Computed values

Q: What does DFT-r2SCAN give for a (001)-oriented barium orthogermanate surface (P21/c, #14) (terminated by Ba over O)?
A: The isotropic part of the surface stress tensor (positive for tension) is 0.6 N/m.